When AgCuGa2O4 (space group P-6m2) (-3.6% biaxial strain in the (0001) plane) is calculated with DFT-LDA, the energy relative to the unstrained cell is 31.54 meV/atom and the mean in-plane stress, positive in tension is -13.65 GPa.
When WCs2O2S2 (space group C2/c) ((001)-plane biaxial strain: -2.25%) is calculated with r²SCAN, the energy relative to the unstrained cell is 3.115 meV/atom and the mean in-plane stress, positive in tension is -0.801 GPa.
When Al2GaScN4 (space group Pm) ((100)-plane biaxial strain: -1.5%) is calculated with PET-OMat-S (machine-learned potential), the energy relative to the unstrained cell is 5.632 meV/atom and the mean in-plane stress, positive in tension is -5.154 GPa.
We ran DFT-LDA on Y2C3N6 (space group C2/m) (-3% biaxial strain in the (001) plane) and found that its energy relative to the unstrained cell is 13.45 meV/atom and its mean in-plane stress, positive in tension is -6.255 GPa.
When Bi3S3O2 (space group I4/mmm) (+1.5% uniaxial strain along [100]) is calculated with r²SCAN+D3(BJ), the energy relative to the unstrained cell is 1.458 meV/atom and the uniaxial stress, positive in tension is 1.515 GPa.
We ran r²SCAN+D3(BJ) on wolframite-type TaScO4 (ε = +2% along [100], all other strain components zero) and found that its energy relative to the unstrained cell is 4.220 meV/atom and its uniaxial stress, positive in tension is 5.810 GPa.
We ran r²SCAN+D4 on CuNaC2 (space group P4/mmm) ((110)-plane biaxial strain: +2%) and found that its energy relative to the unstrained cell is 9.958 meV/atom and its mean in-plane stress, positive in tension is 4.513 GPa.
We ran r²SCAN+D3(BJ)-ATM on InAlWO6 (space group P-31c) (+1% biaxial strain in the (0001) plane) and found that its energy relative to the unstrained cell is 2.686 meV/atom and its mean in-plane stress, positive in tension is 3.912 GPa.
When AlSiTe3 (space group C2/m) (+1.5% biaxial strain in the (001) plane, other dimensions held) is calculated with rVV10, the energy relative to the unstrained cell is 4.646 meV/atom and the mean in-plane stress, positive in tension is 1.592 GPa.
When ZnCN2 (space group R-3m) (-2.4% biaxial strain in the (11-20) plane, other dimensions held) is calculated with vdW-DF-cx, the energy relative to the unstrained cell is 14.42 meV/atom and the mean in-plane stress, positive in tension is -9.699 GPa.
When Zn5S2Se3 (space group Imm2) (+1.2% uniaxial strain along [010]) is calculated with GGA-PBEsol, the energy relative to the unstrained cell is 0.792 meV/atom and the uniaxial stress, positive in tension is 1.002 GPa.
We ran r²SCAN on GaCd2LiS4 (space group I-42m) ((001)-plane biaxial strain: +3%) and found that its energy relative to the unstrained cell is 5.356 meV/atom and its mean in-plane stress, positive in tension is 1.224 GPa.
When cubic GaSb ((111)-plane biaxial strain: +1.6%) is calculated with LAK, the energy relative to the unstrained cell is 5.632 meV/atom and the mean in-plane stress, positive in tension is 1.682 GPa.
When ordered Ga0.5Al0.5N (space group P4/mmm) ((100)-plane biaxial strain: +2%) is calculated with PET-MAD-S 1.6 (machine-learned potential), the energy relative to the unstrained cell is 13.39 meV/atom and the mean in-plane stress, positive in tension is 11.89 GPa.
We ran rigid-ion Morse (force field) on Sr3Ti2SnO9 (space group P-3m1) (-3.6% uniaxial strain along [11-20], other dimensions held) and found that its energy relative to the unstrained cell is 16.43 meV/atom and its uniaxial stress, positive in tension is -12.19 GPa.
When 4H-ZnS (space group P63mc) (uniaxial strain ∥ [11-20]: +2.4%) is calculated with vdW-DF3-opt2, the energy relative to the unstrained cell is 2.661 meV/atom and the uniaxial stress, positive in tension is 2.071 GPa.
We ran GGA-PBEsol on Sn3Si7 (space group I-4m2) (-3% uniaxial strain along [110]) and found that its energy relative to the unstrained cell is 5.275 meV/atom and its uniaxial stress, positive in tension is -2.061 GPa.
When NiAs-type PdTe ((10-10)-plane biaxial strain: +2.4%) is calculated with PET-MAD-S 1.6 (machine-learned potential), the energy relative to the unstrained cell is 4.236 meV/atom and the mean in-plane stress, positive in tension is 1.341 GPa.
When antifluorite Li2O (uniaxial strain ∥ [001]: -1%) is calculated with WC, the energy relative to the unstrained cell is 0.556 meV/atom and the uniaxial stress, positive in tension is -1.956 GPa.
We ran r²SCAN on Sc4HgAs4Se (space group R3m) (uniaxial strain ∥ [11-20]: +3%) and found that its energy relative to the unstrained cell is 1.990 meV/atom and its uniaxial stress, positive in tension is 0.680 GPa.
When YHBrI (space group P63mc) (uniaxial strain ∥ [0001]: +2%) is calculated with DFT-LDA, the energy relative to the unstrained cell is 0.645 meV/atom and the uniaxial stress, positive in tension is 0.515 GPa.
We ran r²SCAN on Al4N3P (space group Pm) ((001)-plane biaxial strain: +1.5%) and found that its energy relative to the unstrained cell is 5.283 meV/atom and its mean in-plane stress, positive in tension is 4.460 GPa.
We ran PET-OMat-S+D3(BJ) (machine-learned potential) on PdO2 (space group P63mc) ((0001)-plane biaxial strain: +0.5%) and found that its energy relative to the unstrained cell is 0.608 meV/atom and its mean in-plane stress, positive in tension is 1.685 GPa.
When AlGa2InSb4 (space group P-42m) ((001)-plane biaxial strain: +2%) is calculated with r²SCAN+rVV10, the energy relative to the unstrained cell is 5.645 meV/atom and the mean in-plane stress, positive in tension is 1.472 GPa.
We ran rev-vdW-DF2 on HfAg2LiNaS4 (space group P-42m) ((001)-plane biaxial strain: -2%) and found that its energy relative to the unstrained cell is 4.307 meV/atom and its mean in-plane stress, positive in tension is -1.507 GPa.
When L12 CuAu3 ((110)-plane biaxial strain: -1%) is calculated with HSE, the energy relative to the unstrained cell is 1.501 meV/atom and the mean in-plane stress, positive in tension is -1.594 GPa.
When Au2Ni4MnMgN2 (space group I4/mmm) ((100)-plane biaxial strain: -2%) is calculated with HSE (remark: not the ground state; doubtful), the energy relative to the unstrained cell is 8.933 meV/atom and the mean in-plane stress, positive in tension is -6.004 GPa.
When PdKCsCl4 (space group Pmmm) ((001)-plane biaxial strain: +1.5%) is calculated with GGA-PBEsol, the energy relative to the unstrained cell is 1.119 meV/atom and the mean in-plane stress, positive in tension is 0.359 GPa.
When AgPS (space group Pnma) ((001)-plane biaxial strain: +1.2%) is calculated with PET-OMAD-S (machine-learned potential), the energy relative to the unstrained cell is 1.271 meV/atom and the mean in-plane stress, positive in tension is 0.805 GPa.
When AlAgMg2Se4 (space group I-42m) ((001)-plane biaxial strain: +1.6%) is calculated with r²SCAN, the energy relative to the unstrained cell is 1.917 meV/atom and the mean in-plane stress, positive in tension is 0.739 GPa.
When Ag2ZnSnS4 (space group I-42m) (+1% biaxial strain in the (001) plane) is calculated with PET-OMAD-S (machine-learned potential), the energy relative to the unstrained cell is 0.788 meV/atom and the mean in-plane stress, positive in tension is 0.546 GPa.
When 2H-AlN (uniaxial strain ∥ [0001]: -0.5%) is calculated with SCAN+rVV10, the energy relative to the unstrained cell is 0.326 meV/atom and the uniaxial stress, positive in tension is -1.725 GPa.